| compound | symmetry | case | method | lattice constant a [Å] | length of lattice vector c [Å] | average nearest-neighbor distance at the 4-coordinate dopant site [Å] | change in cell volume per atom [%] |
|---|---|---|---|---|---|---|---|
| HfBaAs2O8 | P-3 | Bi_{As} defect, 1/6 substitution | r2SCAN | 5.386 | 7.626 | 1.990 | 3.325 |